First-principles data

[r2SCAN meta-GGA] tetragonal Dy2LiPd5 (space group I4/mmm): volume per atom = 17.0 A^3/atom